- alpha-alumina (R3̄c, No. 167), Zr_Al–Zr_Al pair, charge +1, spin 1/2, about D3 symmetry, nucleus: Al with 6 O at 1.81 to 2.00 Å, 2.93 Å from the atom with the most spin, mean of 6 alike: r²SCAN on HSE06 geometries aluminum-27 nuclear quadrupole coupling eQV_zz/h 2.44 MHz, N↑ − N↓ in the atom's Voronoi cell 0.001 electrons